r²SCAN, from the Fermi surface gives LiCu₂Sn (Fm3̄m, #225) an average plasma frequency ωp of 7.67 eV. r²SCAN gives Fe₃Pd₂ (I4/mmm, #139) a formation energy of -0.08 eV atom⁻¹. r²SCAN+D4 predicts that TiNbTe₄ (P2/c, #13) has a ρ of 6.48 g/cm3, a formation energy with respect to competing phases of 23 meV per atom and a N(EF) of 0.39 per eV per atom. Boltzmann equation in PET-MAD, on a structure that the potential relaxed and DFT didn't predicts that Ta₂OsIrSnSb (R3m, #160) (temperature: 300) has a mean lattice thermal conductivity κL at 300 K (BTE, machine learning potential) of 15.17 W/(m K), a phonon thermal conductivity in the direction of highest conductivity at 300 K from Boltzmann transport calculations with an ML potential of 15.28 W/(m K), a lattice thermal conductivity along the least conductive direction at 300 K (BTE, machine-learned potential) of 14.94 W/(m K), a κL anisotropy (max/min) at 300 K from the phonon BTE with an ML potential of 1.02, a κL,avg (300 K, isotopically pure, BTE, MLIP) of 15.31 W/(m K) and an average phonon broadening relative to mode frequency at 300 K from the BTE with a machine-learning force field of 0.44 %. r²SCAN gives Er2Au2Sn (P42/mnm) a formation energy of -0.93 eV atom⁻¹. r²SCAN predicts that Ir₃Bi₂S₂ (R3̄m, #166) has a formation energy of -0.08 eV atom⁻¹. DD-RSH-CAM with spin-orbit coupling gives Sr3LaP3 (R3c) a calculated band gap of 1.57 eV. Boltzmann equation in PET-MAD, on a structure that the potential relaxed and DFT didn't gives BiCuO₂ (C2/c, #15) (temperature: 300) a coherence (tunnelling) conductivity normalised to total κL at 300 K (BTE, MLIP force constants) of 5.00 %, a proportion of heat-carrying phonon scattering due to 4-phonon interactions at 300 K (Peierls-Boltzmann equation, machine-learning force field) of 14.0 %, a phonon MFP at 50% of cumulative κL at 300 K from the Boltzmann transport equation with an MLIP of 14.6 nm, a lattice thermal conductivity along the a axis at 300 K from the Boltzmann transport equation with a machine learning interatomic potential of 3.94 W/(m K), a MLIP-BTE κl ∥ b at 300 K of 0.84 W/(m K) and a κL,c(300 K) from MLIP + phonon BTE of 3.12 W/(m K).